[DFT-r2SCAN] Ti2ZrO6 [No. 1] (remark: signs depend on the cell's orientation): SHG tensor component d14 = -1.14 pm/V, SHG tensor component d33 = 0.41 pm/V, SHG tensor component d22 = 0.31 pm/V, SHG tensor component d12 = 0.24 pm/V, SHG tensor component d16 = 0.20 pm/V, SHG tensor component d31 = 0.18 pm/V
[DFT-r2SCAN] Zr3Lu4O12 [No. 1] (remark: signs depend on the cell's orientation): SHG tensor component d22 = 0.89 pm/V, SHG tensor component d12 = 0.74 pm/V, SHG tensor component d31 = 0.52 pm/V, SHG tensor component d33 = 0.44 pm/V, SHG tensor component d16 = -0.36 pm/V, SHG tensor component d11 = 0.25 pm/V